First-principles data

According to HSE06+D3(BJ), monoclinic Mo3SSe5 in Cm has a calculated band gap of 1.38 eV.

At the RS-DDH level, tetragonal Pb2TiO4 (lead titanium oxide) in I4/mmm (at 12 GPa) shows a calculated band gap of 2.08 eV.

At the HSE level, orthorhombic ordered Mg0.25Cd0.25Hg0.5Se in Fmm2 shows a calculated band gap of 1.12 eV.

At the HSE level, monoclinic ordered Ga1.5Al0.5NAs in Pm (-2% biaxial strain in the (001) plane) shows a calculated band gap of 0.00 eV.

According to HSE, rhombohedral Na4CuI5 (sodium copper iodide) in R-3m has a calculated band gap of 3.40 eV.

At the HLE16 level, monoclinic C6H6IP in P21/m (at 1 GPa) shows a calculated band gap of 3.03 eV.

According to mTASK, Pb3STe2 in Immm (+3% biaxial strain in the (010) plane) has a calculated band gap of 1.52 eV.

At the HSE06@PBE level, trigonal PbCdS2 (lead cadmium sulfide) in P3m1 shows a calculated band gap of 1.83 eV.